According to DFT-r2SCAN, GaAl3As3Bi [R3m] has a shear modulus (Hill average) of 36.79 GPa, a Young's modulus (Hill average) of 92.64 GPa, an elastic constant C11 of 118.5 GPa, an elastic constant C12 of 41.73 GPa, an elastic constant C13 of 30.72 GPa and an elastic constant C33 of 133.3 GPa.
At the DFT-PBE level, gallium sesquisulfide [R-3c] shows an elastic constant C33 of 143.4 GPa and an elastic constant C44 of 16.89 GPa.
At the r2SCAN+rVV10 level, Ge2C3 [R3m] (under 6 GPa) shows a density of states within about 0.2 eV of the Fermi level of 0.149 states/eV per atom.
According to DFT-PBE, a 2D slab of W2Se3S has a computed band gap of 1.7 eV.
Experimentally, CoSi (P213) has a density of 6.56 g/cm³ (300 K). According to DFT-PBEsol, CoSi [Fm-3m] has a density of 5.851 g/cm³, a mean distance to the nearest neighbour of 2.311 Å, a lattice constant a of 4.623 Å and a shortest distance from Co to another atom of 2.311 Å.
In experiments on unstrained GaAs (F-43m), the band gap is 1.35 eV (direct). According to PBEsol0, wurtzite gallium(III) arsenide [P6_3mc] ((0001) plane strained biaxially by +2.4%, remaining dimensions unchanged) has a computed band gap of 1.3 eV.
According to DFT-PBE, Zn5SSe3Te [Imm2] has a longest distance from Se to its first shell of neighbours of 2.491 Å.
At the TPSS level, the indium gold oxide InAu7O4 [C2/m] (+2% isotropic strain within the (100) plane) (remark: doubtful) shows an electron effective mass of 0.37 electron masses.
At the SevenNet-0 (machine-learned potential) level, the titanium tungsten nitride Ti4WN5 [Immm] shows a bulk modulus of 301 GPa.
At the rev-vdW-DF2 level, Pt5SSe6Te3 [P3m1] shows a formation energy of -0.4 eV per atom.
According to DFT-PBEsol, Fe5Mn5B4Si2 [Cm] ((001) plane strained biaxially by -3%, remaining dimensions unchanged) has a magnetic moment of 0.8 μB per atom.
According to HSE06@PBE, the cesium gallium telluride CsGaTe2 [C2/c] (-3% isotropic strain within the (010) plane) has a computed smallest direct gap of 2.254 eV.
According to mBJ, Ge2Zr3O10 [R-3m] (under 2 GPa) has an electron effective mass of 1.55 electron masses.
According to rev-vdW-DF2, Ga4SeS3 [P-3m1] (P-3m1 ordered phase, 0% dissimilar pairs) (remark: doubtful: it includes the strain energy of another functional's geometry) has a formation energy of -0.7 eV per atom.
According to rSCAN, PdRbCsBr5F [Imm2] has an electron effective mass of 0.71 electron masses.
At the WC level, the tantalum niobium phosphide TaNbP2 [C2] shows a computed band gap of 0.0 eV.
At the DFT-PBE level, NaLiBa2As2 [P-62m] (+1.5% biaxial strain in the (10-10) plane) shows a hole mass (harmonic mean over directions) of 0.265 m_e, an energy relative to the unstrained cell of 2.218 meV/atom and a mean in-plane stress, positive in tension of 0.827 GPa.
At the WC level, Fe6PtGe [P4/mmm] (-0.8% uniaxial strain along [001]) shows a magnetic moment of 1.8 μB per atom.
At the DFT-PBE level, intermetallic La5Fe4AuAl15 [I4mm] shows a formation energy of -0.4 eV per atom.
According to DFT-PBE, the indium gallium aluminum nitride In2GaAlN4 [P3m1] (+0.5% isotropic strain within the (11-20) plane) has a hole mass (harmonic mean over directions) of 0.242 m_e, an energy relative to the unstrained cell of 0.558 meV/atom and a mean in-plane stress, positive in tension of 1.430 GPa.
At the DFT-PBE level, Ge5Si7 [P3m1] shows a formation energy of 0.0 eV per atom.
At the MACE-MPA-0 (machine-learned potential) level, Sn2Si3C4Ge [R3m] (+0.5% isotropic strain within the (0001) plane) shows an energy relative to the unstrained cell of 0.505 meV/atom and a mean in-plane stress, positive in tension of 1.085 GPa.
At the DFT-PBEsol level, the lithium silver chloride LiAgCl2 [R-3m] shows a static dielectric constant of 6.
At the DFT-PBEsol level, butter of antimony [P6_3] (remark: doubtful) shows a lattice constant a of 6.961 Å.